Computed values

crystal	symmetry	system	theory	heat of formation [eV/atom]
Ga(OH)2F	C2	-	vdW-DF3-opt2	-1.7
4H-GaN	P63mc	-	r2SCAN	-0.7
ordered BSe0.5S0.5	R3m	-	HSEsol	-0.3
Pr3Sm2Ge3	P6_3/mcm	-	PBEsol	-0.7
BiCo3C9O9	P6_3mc	-	r²SCAN+rVV10	-0.6
AcRhSi3	Cmcm	-	r2SCAN	-0.8
TaRu4Al3	Im-3m	-	r2SCAN	-0.8
Hf5In2B8	P-3m1	-	r2SCAN	-0.9
BaBe2O3	Fddd	spin polarization neglected	r2SCAN	-2.9
CoInGaO4	P2/m	-	HSE06	-1.7
molybdenum sulfide selenide	P-3m1	-	r²SCAN+rVV10	-0.9
Ti2Ge	I4/mmm	-	r2SCAN	-0.6
Hf2W3Al	P63/mmc	-	r2SCAN	-0.2
ordered InTe0.25Se0.75	R3m	-	r²SCAN+rVV10	-0.6
TiTlPb	Fddd	-	r2SCAN	0.0
lisiguangite (BiCuPtS3)	-	-	HSE06	-0.5
HfZnAs2	I-42d	-	r²SCAN+rVV10	-0.4
Cs3Al11O18	P21/m	-	r²SCAN+rVV10	-3.1
MgSc8SiS10	C2/m	-	r2SCAN	-2.0
Sr11CaGdBi11Cu12S36	Pm	-	r2SCAN	-1.1
Na3Lu4YAg2O10	R-3m	-	r²SCANh	-2.8
Ca2PbSnSi2O10	P-1	-	B3LYP	-2.5
Nb4SiSeS3	I4/mcm	-	r2SCAN	-1.0
Ti8Al23	P-4m2	spin polarization neglected	r2SCAN	-0.4